{"compound": "Sc-doped Σ11(332)[1-10] symmetric tilt grain boundary in bcc Mo", "system": "1.07 solute atoms/nm²", "method": "r²SCAN", "remark": "this method missed its lab check", "strongest-binding-site segregation energy, relative to the most stable site in bulk Mo (negative if bound) [eV]": -0.55}